DFT results

compound; system; method; remark; binding energy (positive if bound) relative to interstitial H 7.2 Å into the 4H-SiC (Fermi level at mid-gap of 4H-SiC) [eV]; binding energy (positive if bound) relative to interstitial H 7.2 Å into the 4H-SiC (Fermi level at the CBM of 4H-SiC) [eV]
C dangling bond (backed by three Si, a C adatom over a second-layer C) with added H near the interface of SiO2 on the polar faces of 4H-SiC (model 2); depth 0.4 Å in a-SiO2 from interface 1, on Si-face 4H-SiC (0001); r²SCAN; "one site in one model; a lower structure may be missing; the same calculation in HSE06 missed its lab check"; 3.80; 3.56